Calculated properties

| Formula | Space group | Case | Method | Remark | Result |
|---|---|---|---|---|---|
| MgBePb2As4 | I-4 | - | PBE0 | - | cell volume per atom 25.8 A^3/atom |
| monoclinic Pb<sub>4</sub>SnSTe<sub>4</sub> | Cm, #8 | Bi dopant on a Te site (site 4 of 4), 1 out of 12 | r2SCAN+rVV10 | - | calculated widest band gap in the vicinity of the Fermi level 0.516 eV; calculated ε(lowest unoccupied) − ε(highest occupied) 0.000 eV |
| monoclinic CuNi<sub>3</sub>Sn<sub>2</sub>Sb | Cm, #8 | - | PBEsol | - | cell parameter a 11.84 Å; cell length b 3.977 Å; length of lattice vector c 5.114 Å; ρ<sub>calc</sub> 8.684 g/cc; ⟨d<sub>NN</sub>⟩ 2.503 Å; β angle of the conventional unit cell 108.0 ° |
| monoclinic In<sub>6</sub>NSb<sub>2</sub>PAs<sub>2</sub> | Cm, #8 | - | HSE06 | - | calculated band gap 0.00 eV |
| trigonal Ta<sub>2</sub>V<sub>2</sub>CN<sub>3</sub> | P3m1, #156 | neutral antisite C on the N sublattice (site 1 of 3), supercell size: 32 atoms, reference: pure elements | vdW-DF2 | doubtful: it includes the strain energy of another functional's geometry | defect formation energy 1.56 eV |
| tetragonal MgWRh<sub>6</sub> | P4/mmm, #123 | neutral antisite W on the Rh sublattice (site 1 of 2), supercell size: 32 atoms, reference: pure elements | PBEsol | - | defect formation energy 0.64 eV |
| rhombohedral Hf<sub>4</sub>C<sub>3</sub> | R-3m, #166 | - | rVV10 | - | density of electronic states g(E) within roughly 0.2 eV on either side of the Fermi level 0.385 states/eV per atom |
| tetragonal V<sub>2</sub>MoFe | P4/mmm, #123 | Co dopant on a Fe site, 1 out of 8 | r2SCAN | doubtful: the cells may be in different spin or electronic states, so their differences needn't come from the stated change | density of electronic states g(E) within roughly 0.4 eV on either side of the Fermi level 0.671 states/eV per atom; DOS spin polarization near E<sub>F</sub> 12.98 %; net μ<sub>spin</sub> per cell 5.553 Bohr magnetons; largest on-site spin moment 2.413 Bohr magnetons |
| tetragonal V<sub>2</sub>Al<sub>3</sub> | P4/m, #83 | - | OFR2 | - | density of electronic states g(E) within roughly 0.2 eV on either side of the Fermi level 0.674 states/eV per atom |
| BaSr2MoN4 | Pmn21 | P substituting for N (site 1 of 3), 1 in 16 | r2SCAN | - | average distance from the impurity site to its closest neighbour 2.363 Å; volumetric strain based on volume per atom 1.398 % |
| monoclinic K<sub>3</sub>CaHP<sub>2</sub>O<sub>8</sub> | C2/m, #12 | Si dopant on a P site, 1 out of 8 | r2SCAN | - | net μ<sub>spin</sub> per cell 1 Bohr magnetons; largest on-site spin moment 0.245 Bohr magnetons |
| Mg3VO4 | Cmmm | Cr substituting for V, 1 in 4 | HSE06 | - | calculated widest band gap in the vicinity of the Fermi level 2.877 eV; calculated ε(lowest unoccupied) − ε(highest occupied) 2.877 eV; net μ<sub>spin</sub> per cell 1 Bohr magnetons; largest on-site spin moment 3.347 Bohr magnetons |
| orthorhombic Pd<sub>3</sub>ZnO<sub>6</sub> | Cmmm, #65 | neutral Pd-site vacancy (6-fold site), supercell size: 40 atoms, reference: pure elements | r2SCAN+D3(BJ) | - | defect formation energy 5.99 eV |
| tetragonal ordered CuS<sub>0.5</sub>Te<sub>0.5</sub>(110) surface | I-42d, #122 | t<sub>film</sub> = 7.7 Å | WC | doubtful: it includes the strain energy of another functional's geometry | surface energy γ 0.46 J/m² |
| tetragonal La<sub>5</sub>Ag<sub>4</sub>Sn | P4/mmm, #123 | - | PBEsol | - | cell volume per atom 26.9 A^3/atom |
| orthorhombic LaTiO3 | Pnma | - | r2SCAN+rVV10 | doubtful | density of electronic states g(E) within roughly 0.4 eV on either side of the Fermi level 0.481 states/eV per atom |